DFT results

[r2SCAN] Ti2Au2AgLiO6 (#40): mass density = 7.96 g cm⁻³, energy relative to competing phases = -2 meV per atom, cohesive energy (E_coh) = 5.17 eV/atom
[r2SCAN] Co5Ca8Li3Si8O32 (#2): mass density = 3.42 g cm⁻³, cohesive energy (E_coh) = 5.84 eV/atom, density of states at the Fermi energy = 0.191 per eV per atom
[r²SCAN+U+rVV10] Ca7MnTaW7O32 (P1): mass density = 6.42 g cm⁻³, energy relative to competing phases = 42 meV per atom
[r²SCAN+rVV10] PbBi25MnThTe7Se11S3 (P1): mass density = 8.08 g cm⁻³, energy relative to competing phases = 53 meV per atom, cohesive energy (E_coh) = 3.10 eV/atom, density of states at the Fermi energy = 0.13 per eV per atom
[r2SCAN] W25N36 (P321), no spin: mass density = 12.90 g cm⁻³, cohesive energy (E_coh) = 6.61 eV/atom, density of states at the Fermi energy = 0.022 per eV per atom
[r2SCAN] BaO (#194): mass density = 6.08 g cm⁻³, energy relative to competing phases = 11 meV per atom, cohesive energy (E_coh) = 5.19 eV/atom [experiment: BaO (Fm-3m): density = 5.992 g/cm³, cohesive energy = 983 kJ/mol (298 K, standard enthalpy of atomisation)]
[r²SCAN+rVV10] Pt17PdS36 (#10): mass density = 7.55 g cm⁻³, energy relative to competing phases = 5 meV per atom, cohesive energy (E_coh) = 4.49 eV/atom
[r²SCAN+U] MoO3 (#19): mass density = 3.50 g cm⁻³, energy relative to competing phases = 20 meV per atom [experiment: MoO3 (orthorhombic, Pnma): density = 4.69 g/cm³]
[r²SCAN+rVV10] CsK3Si2As4 (Cm): mass density = 3.28 g cm⁻³, energy relative to competing phases = 14 meV per atom, cohesive energy (E_coh) = 3.12 eV/atom
[r2SCAN] MgNa2O2 (#72): mass density = 2.56 g cm⁻³, energy relative to competing phases = 75 meV per atom, cohesive energy (E_coh) = 3.84 eV/atom
[r2SCAN] Pd3Ca2O5 (#65): mass density = 6.66 g cm⁻³, energy relative to competing phases = 50 meV per atom, cohesive energy (E_coh) = 4.74 eV/atom
[r²SCANh] ReAl15Ag16Se24S8 (#1): mass density = 4.90 g cm⁻³
[r2SCAN] Hf2CaN2 (#12): mass density = 9.33 g cm⁻³, cohesive energy (E_coh) = 6.23 eV/atom, density of states at the Fermi energy = 0.413 per eV per atom
[r2SCAN] GaLu4Te3 (#13): mass density = 8.83 g cm⁻³, energy relative to competing phases = -10 meV per atom, cohesive energy (E_coh) = 4.59 eV/atom, density of states at the Fermi energy = 0.28 per eV per atom
[r2SCAN] NbCrYCaO6 (#7): mass density = 5.31 g cm⁻³, energy relative to competing phases = 76 meV per atom, cohesive energy (E_coh) = 6.41 eV/atom
[r2SCAN] Ni2LiSi4 (#166): mass density = 3.88 g cm⁻³, energy relative to competing phases = 119 meV per atom, cohesive energy (E_coh) = 4.49 eV/atom, density of states at the Fermi energy = 0.26 per eV per atom
[r2SCAN] Ta3Li2N4 (#194): mass density = 11.50 g cm⁻³, energy relative to competing phases = 99 meV per atom, cohesive energy (E_coh) = 6.28 eV/atom, density of states at the Fermi energy = 0.36 per eV per atom
[r²SCAN+rVV10] WTa2Cu8S12 (#121): mass density = 5.11 g cm⁻³, energy relative to competing phases = 55 meV per atom, cohesive energy (E_coh) = 4.71 eV/atom, density of states at the Fermi energy = 0.14 per eV per atom
[r2SCAN] ZnPd3NiSr5 (#36): mass density = 5.27 g cm⁻³, energy relative to competing phases = 46 meV per atom, cohesive energy (E_coh) = 3.15 eV/atom, density of states at the Fermi energy = 0.42 per eV per atom
[r2SCAN] Mn2Co5Ir13 (P3m1): mass density = 17.93 g cm⁻³, energy relative to competing phases = 81 meV per atom, cohesive energy (E_coh) = 6.17 eV/atom, density of states at the Fermi energy = 0.97 per eV per atom
[r²SCAN+rVV10] La3IrC4 (C2/m): mass density = 7.65 g cm⁻³, energy relative to competing phases = -7 meV per atom, cohesive energy (E_coh) = 6.83 eV/atom, density of states at the Fermi energy = 0.19 per eV per atom
[r2SCAN] Tb2MnSe4 (Pnma): mass density = 5.83 g cm⁻³, energy relative to competing phases = 14 meV per atom
[r2SCAN] PbZnB2O6 (#14): mass density = 6.32 g cm⁻³, energy relative to competing phases = 36 meV per atom, cohesive energy (E_coh) = 5.28 eV/atom
[r2SCAN] ordered Mg0.8Zn0.2O (#87): mass density = 4.30 g cm⁻³, energy relative to competing phases = 17 meV per atom, cohesive energy (E_coh) = 4.94 eV/atom
[r²SCAN+U+rVV10] Co8CrTi4Si16O51 (P1): mass density = 2.90 g cm⁻³, energy relative to competing phases = 120 meV per atom
[r²SCAN+rVV10] Ni4La5BaB4ON5 (#123): mass density = 7.00 g cm⁻³, energy relative to competing phases = 31 meV per atom, cohesive energy (E_coh) = 6.02 eV/atom, density of states at the Fermi energy = 0.34 per eV per atom
[r²SCAN+rVV10] B2TeF6 (#5): mass density = 3.15 g cm⁻³, cohesive energy (E_coh) = 4.94 eV/atom
[r2SCAN] ZnAg2Br4 (#227): mass density = 5.36 g cm⁻³, energy relative to competing phases = 22 meV per atom, cohesive energy (E_coh) = 2.47 eV/atom
[r2SCAN] Sn5Ru8Ta3 (#123): mass density = 12.48 g cm⁻³, energy relative to competing phases = 33 meV per atom, cohesive energy (E_coh) = 5.92 eV/atom, density of states at the Fermi energy = 0.43 per eV per atom
[r2SCAN] MgAlO(BO3) (Pnma): mass density = 3.37 g cm⁻³, energy relative to competing phases = 21 meV per atom, cohesive energy (E_coh) = 6.26 eV/atom [experiment: density = 3.48 g/cm³ (sinhalite, single crystal, natural gem, some iron)]
[r²SCAN+rVV10] GaKSb2 (#136): mass density = 4.46 g cm⁻³, cohesive energy (E_coh) = 2.78 eV/atom
[r2SCAN] GaCuFe8 (#123): mass density = 8.05 g cm⁻³, energy relative to competing phases = 60 meV per atom, cohesive energy (E_coh) = 4.40 eV/atom, density of states at the Fermi energy = 0.85 per eV per atom